First-principles data

compound  space group  method  ΔHf [eV/atom]  expt.
AcTeBr  Pnma  r2SCAN+D4  -2.2  -
ordered Ta1.5Nb0.5Se  P4mm  r2SCAN+rVV10  -0.6  -
NiSc4BN4  P4/nmm  r²SCAN  -1.8  -
LaF3  P63/m  PBE0  -4.4  LaF3 (hexagonal, P-3c1): formation enthalpy = -1700 kJ/mol (298 K)
WOCl3  C2/m  PBE  -1.2  WOCl3 (phase not stated): formation enthalpy = -694.1 kJ/mol (single crystal)
InI3 (indium iodide)  P21/c  r2SCAN+rVV10  -0.6  formation enthalpy = -56.5 kcal/mol, or -0.613 eV/atom (298 K)
LiPO3  Pbcn  HSE06  -2.4  LiPO3 (monoclinic, P2/c): formation enthalpy = -1254.8 kJ/mol (298 K)
Zr3As  I-4  r²SCAN  -0.8  -
KSc(SO4)2  C2  PBE0  -2.1  -
KZn4TlSb4 (potassium zinc thallium antimonide)  I4  r²SCAN  -0.2  -
KAuTe  Cmcm  HSEsol  -0.7  -
KNi4F12  R3  r2SCAN+U  -2.1  -